First-principles data

We ran LDA on Ba2RuN2 (space group I4/mmm) (remark: doubtful: it includes the strain energy of another functional's geometry) and found that its formation energy from the elements is -0.54 eV per atom.

When monoclinic SrBi2O4 (space group C2/m, No. 12) (at a pressure of 3 GPa) is calculated with rev-vdW-DF2, the electron band mass is 0.45 m₀.

When CoCu5Pd3 (space group Imm2) (at 20 GPa) is calculated with r2SCAN, the calculated band gap Eg is 0.00 eV.

When Ti2AlC MAX phase (+2% uniaxial deformation along [0001]) is calculated with r2SCAN, the a-axis lattice constant is 3.046 angstrom, the cell length c is 13.99 angstrom, the mass density is 3.981 g/cc, the mean nearest-neighbour distance is 2.311 angstrom, the shortest Al–neighbor distance in the first coordination shell is 2.928 angstrom and the maximum first-shell bond length around aluminum is 3.046 angstrom. When unstrained Ti2AlC (211 MAX phase, P63/mmc) is measured, the density is 4.1 g/cm³. When unstrained Ti2AlC (P63/mmc) is measured, a = 3.056, c = 13.623 Å.